Computed values

With revPBE, we obtain for the (111) surface of cubic Ag2O in Pn-3m (8.2 Å film) a VBM depth below vacuum of 4.99 eV.
With PET-OMAD-S (machine-learned potential), we obtain for the (11-20) surface of GaVC2 in P3m1 (8.4 Å film) a specific surface energy of 1.49 J/m².
With HSE06 hybrid DFT, we obtain for the (010) surface of In2Al2N3P in Cm, no. 8 (film thickness 7.0 Å) a calculated minimum vertical band gap of 2.070 eV.
With DFT-LDA, we obtain for B1 rubidium fluoride a harmonic average of the effective mass of holes over crystal directions of 2.189 m_0.
With GGA-PBEsol, we obtain for the (11-20) surface of ScIn3C3 in P-6m2 (3.8 Å film) a density of states N(E) averaged over approximately E_F ± 0.2 eV of 0.491 states/eV per atom.
With GGA-PBEsol, we obtain for Al2GaP2As in P3m1, no. 156 a length of lattice vector a of 3.912 Å, a cell length c of 9.578 Å, a mass density of 3.408 g/cm^3, a mean nearest-neighbour (NN) spacing of 2.378 Å and a shortest interatomic distance d_min of 2.358 Å.
With DFT-LDA, we obtain for the (11-20) surface of ordered MgS0.5Se0.5 in R3m, no. 160 (film thickness 18.2 Å) a mean nearest-neighbour (NN) spacing of 2.432 Å, a slab thickness d between the centres of the outermost atoms of 16.81 Å and a shortest interatomic distance d_min of 2.341 Å.
With GGA-PBE, we obtain for the (010) surface of chromium diantimonide in Pnnm, no. 58 (film thickness 10.3 Å) (remark: not the ground state) a work function φ of 4.66 eV.